Compound & Symmetry & System & Functional & Remark & Distance from the vacancy site to its 3 nearest Al neighbors [angstrom] & Distance from the vacancy site to the 4th closest Al atom [angstrom] \\
\hline
wurtzite AlN & P6₃mc & N vacancy, charge +3 & DFT-r2SCAN & a lower structure may have been missed; this charge state may not be the stable one & 2.31 & 2.63 \\